| compound | system | functional | remark | effective correlation energy U (charge 0) [eV] |
|---|---|---|---|---|
| interstitial-type H defect near the interface of an orthorhombic HfO$_2$(100) layer on non-crystalline SiO$_2$ | 3.5 Å into the orthorhombic HfO2 from interface 1, bonded to 1 O at charge +1, bonded to 3 Hf at charge -1 | DFT-r2SCAN | one site in one model; the H stays a proton, with its electrons on the stack's own atoms; the same calculation in HSE06 missed its lab check | -2.90 |